DFT results

- MgZn<sub>2</sub>Se<sub>2</sub>Te in P3m1, neutral Te on the Se site (site 3 of 4), 48-atom cell, from the pure elements: r2SCAN+D4+SOC formation energy E<sub>f</sub> 1.05 eV
- PdAg in P-6m2, neutral Ag on the Pd site, 36-atom cell, Pd-rich: PBEsol formation energy E<sub>f</sub> 0.09 eV
- Na<sub>2</sub>PdO<sub>3</sub> in C2/m, neutral Pd monovacancy, 36-atom cell, from the pure elements: r2SCAN+D3(BJ)-ATM formation energy E<sub>f</sub> 6.41 eV
- Mn<sub>2</sub>PtNi<sub>5</sub> in Pbam, neutral Pt on the Mn site, 32-atom cell, from the pure elements: PET-OMat-S (machine-learned potential) formation energy E<sub>f</sub> 0.62 eV
- FeCo2PdNi4 in P-4m2, neutral Pd vacancy, 32-atom cell, from the pure elements: PET-OMat-S (machine-learned potential) formation energy E<sub>f</sub> 1.84 eV
- FeAg2CuO4 in P2/m, neutral Ag-on-Cu antisite, 32-atom cell, from the pure elements: PBEsol formation energy E<sub>f</sub> 1.66 eV
- ordered AlP<sub>0.25</sub>As<sub>0.75</sub> in Pm, neutral As monovacancy (site 3 of 3), 32-atom cell, from the pure elements: MACE-MPA-0 (machine-learned potential) formation energy E<sub>f</sub> 3.53 eV
- Mg2Zn2S3Te in P3m1, neutral F interstitial, 32-atom cell, from the pure elements: PBEsol formation energy E<sub>f</sub> -3.96 eV
- ordered PbSnS<sub>0.5</sub>Se<sub>1.5</sub> in R-3m, neutral S on the Se site (next to 3 Pb and 3 Sn), 32-atom cell, from the pure elements: AM05 (remark: doubtful: it includes the strain energy of another functional's geometry) formation energy E<sub>f</sub> 0.17 eV
- Au<sub>6</sub>Cu in P4/mmm, neutral C interstitial, 28-atom cell, Cu-rich: vdW-DF3-opt1 (remark: doubtful: it includes the strain energy of another functional's geometry) formation energy E<sub>f</sub> 3.45 eV
- Zn<sub>4</sub>HfSnO<sub>8</sub> in P2/m, neutral H interstitial, 28-atom cell, from the pure elements: r²SCAN formation energy E<sub>f</sub> 0.79 eV
- Mn<sub>2</sub>InTaO<sub>6</sub> in R3, neutral Mn on the In site, 40-atom cell, from the pure elements: r2SCAN+rVV10 (remark: doubtful: the run may have ended in a false, metastable or unconverged electronic or spin state) formation energy E<sub>f</sub> -0.17 eV
- Fe<sub>5</sub>Co<sub>3</sub> in P4/mmm, neutral Fe on the Co site (site 2 of 2), 32-atom cell, Fe-rich: r2SCAN+rVV10 (remark: doubtful: it includes the strain energy of another functional's geometry) formation energy E<sub>f</sub> -0.06 eV
- Co<sub>2</sub>PtNi<sub>2</sub>Al<sub>3</sub> in Cmmm, neutral Ni monovacancy, 32-atom cell, from the pure elements: mBEEF (remark: doubtful: it includes the strain energy of another functional's geometry) formation energy E<sub>f</sub> 0.96 eV
- MgScZr<sub>2</sub> in Pmm2, neutral Mg on the Zr site (next to 4 Mg, 2 Sc and 6 Zr), 32-atom cell, from the pure elements: PBEsol formation energy E<sub>f</sub> 0.25 eV
- Li<sub>2</sub>UN<sub>2</sub> in P-3m1, neutral Li monovacancy, 30-atom cell, from the pure elements: SCAN+rVV10 (remark: doubtful: it includes the strain energy of another functional's geometry) formation energy E<sub>f</sub> -0.09 eV